Calculated properties

Within OFR2, barium aluminum tantalate in Fm$\bar{3}$m is found to have a formation energy of -3.15 eV/atom.
Within r2SCAN+D3(BJ)-ATM+SOC, Ti4ZnAlN2 in P-6m2 is found to have a formation energy of -1.25 eV/atom.
ScLaNi$_{4}$ in F$\bar{4}$3m was studied in DFT (PBEsol), where its formation energy equals -0.39 eV/atom.
Within MACE-MPA-0 (machine-learned potential), ZrVW in P4/nmm is found to have a formation energy of 0.06 eV/atom.
NaPbIrH$_{6}$ in P3m1 was studied in RPA@r2SCAN, where its formation energy equals -0.07 eV/atom.
ScMgPd$_{6}$ in P4/mmm was studied in hybrid DFT (HSE06) (remark: doubtful: it includes the strain energy of another functional's geometry), where its formation energy equals -0.81 eV/atom.
Ru2CuAl in Pmmm was studied in hybrid DFT (HSE06), where its formation energy equals -0.06 eV/atom.
Within optB86b-vdW, CaAgAs in I4/mmm is found to have a formation energy of -0.67 eV/atom.